formula  space group  case  method  remark  result
Ir4P3N5  P1, no. 1  -  TPSS  doubtful  harmonic mean of the directional hole effective masses 0.431 m_e
Be2AlGaSi2N6  P1  -  mBEEF  -  harmonic mean of the directional hole effective masses 0.853 m_e
Sr2V2O7  C2/m, no. 12  -  DFT (PBEsol)  -  harmonic mean of the directional hole effective masses 2.819 m_e; Voigt–Reuss–Hill shear modulus 23.64 GPa; Hill Young's modulus EH 63.17 GPa; Poisson's ratio (Hill) 0.336; longitudinal sound speed in the polycrystalline material 5.144 km/s
FrNaH2  P4/nmm  -  r2SCAN+SOC  -  harmonic mean of the directional hole effective masses 1.513 m_e
AsNO  Cc, no. 9  -  DFT (PBEsol)  doubtful  harmonic mean of the directional hole effective masses 2.095 m_e
Cd3PbTa4O14  R-3m, no. 166  -  DFT (PBEsol)  -  harmonic mean of the directional hole effective masses 1.522 m_e; mixing energy relative to Pb2Ta2O7 and Cd2Ta2O7 in the Fd-3m structure -21.69 meV atom⁻¹
Cs2ZnSnTeSe3  Cm, no. 8  -  DFT (PBEsol)  -  harmonic mean of the directional hole effective masses 0.508 m_e; Voigt–Reuss–Hill shear modulus 10.78 GPa; Hill Young's modulus EH 27.49 GPa; largest normal-mode wavenumber at the simulation cell's Brillouin-zone center 234.0 1/cm; mixing energy relative to Cs2ZnSnTe4 and Cs2ZnSnSe4 in the I-42m structure 7.581 meV atom⁻¹; Poisson's ratio (Hill) 0.275
AlIn3Br12  C2, no. 5  -  r2SCAN+D3(BJ)  -  harmonic mean of the directional hole effective masses 1.625 m_e; mixing energy relative to InBr3 and AlBr3 in the C2/m structure 4.846 meV atom⁻¹
Zn2Si2PSb3  C2  -  DFT (r2SCAN)  -  harmonic mean of the directional hole effective masses 0.164 m_e
YSc2H3I6  Cm, no. 8  -  DFT (r2SCAN)  -  harmonic mean of the directional hole effective masses 1.239 m_e
Cs2RbMnO4  Imm2, no. 44  -  DFT (r2SCAN)  doubtful  harmonic mean of the directional hole effective masses 5.416 m_e
Hg2Zn3S5  Imm2, no. 44  -  DFT (PBEsol)  -  harmonic mean of the directional hole effective masses 0.673 m_e; Voigt–Reuss–Hill shear modulus 25.28 GPa; Hill Young's modulus EH 67.67 GPa; Poisson's ratio (Hill) 0.338; longitudinal sound speed in the polycrystalline material 4.197 km/s
ZnAlGaSiAs4  I-4, no. 82  -  rSCAN  -  harmonic mean of the directional hole effective masses 0.218 m_e; mixing energy relative to ZnGa2SiAs4 and ZnAl2SiAs4 in the I-42m structure 0.957 meV atom⁻¹
Sr2TeSe5  Cmm2, no. 35  -  AM05  -  harmonic mean of the directional hole effective masses 0.426 m_e; mixing energy relative to SrTe3 and SrSe3 in the P-421m structure -34.88 meV atom⁻¹
RbSbS2  P-1, no. 2  -  DFT (PBEsol)  -  harmonic mean of the directional hole effective masses 4.531 m_e
Ca5MgS6  C2/m, no. 12  -  r2SCAN+D4  -  harmonic mean of the directional hole effective masses 0.526 m_e
Mg3Be3NiO8  C2/m  -  SCAN  -  harmonic mean of the directional hole effective masses 1.262 m_e
AuCuF6  P21/c, no. 14  -  hybrid DFT (HSE06)  doubtful  harmonic mean of the directional hole effective masses 0.239 m_e
ZnAlGaSeTe3  P1, no. 1  -  PBEsol+D3(BJ)  -  harmonic mean of the directional hole effective masses 0.240 m_e
CaZnGe2N4  I-4  -  DFT (PBEsol)  -  harmonic mean of the directional hole effective masses 1.718 m_e; Voigt–Reuss–Hill shear modulus 55.11 GPa; Hill Young's modulus EH 145.9 GPa; elastic stiffness c11 256.8 GPa; elastic stiffness c12 101.4 GPa; elastic stiffness c13 128.6 GPa
CsRbK4Br6  C2/m, no. 12  -  DFT (PBEsol)  -  harmonic mean of the directional hole effective masses 1.314 m_e; mixing energy relative to CsK2Br3 and RbK2Br3 in the P-3m1 structure 1.405 meV atom⁻¹
WMoSSe3  P21/m, no. 11  sheet, 2 layers  r2SCAN+D3(BJ)  -  harmonic mean of the directional hole effective masses 1.064 m_e
SnSi3O8  P-4m2, no. 115  -  MVS  doubtful  harmonic mean of the directional hole effective masses 2.264 m_e
Sn4PtS8Se2  Cm, no. 8  -  optB88-vdW  -  harmonic mean of the directional hole effective masses 0.398 m_e